DFT results

We ran LDA on r²SCAN+rVV10 geometries on an unsupported 8-cation-layer Hf0.5Zr0.5O2 (110) slab cleaved from the tetragonal P42/nmc phase (indexed on a 3.6 × 3.6 × 5.2 Å cell, Hf and Zr in alternate planes, with 2 H2O taken up on each face per 26 Å² cell) (remark: not checked against measurements; it may have no barrier to the lower form; only metastable) and found that its energy measured from the monoclinic (P21/c) bulk and a reservoir of free H2O at 0 K is -49.2 meV per cation.

When an unsupported 8-cation-layer ZrO2 (-101) slab cleaved from the monoclinic P21/c phase (with 3 H2O taken up on each face per 35 Å² cell) is calculated with one-shot HSE06 on r²SCAN+rVV10 orbitals and geometries (remark: not checked against measurements), the energy measured from the monoclinic (P21/c) bulk and a reservoir of free H2O at 0 K is -58.1 meV per cation.

We ran LDA on r²SCAN+rVV10 geometries on an unsupported 8-cation-layer HfO2 (-101) slab cleaved from the monoclinic P21/c phase (with 2 H2O taken up on each face per 35 Å² cell) (remark: not checked against measurements) and found that its energy measured from the monoclinic (P21/c) bulk and a reservoir of free H2O at 0 K is -9.7 meV per cation.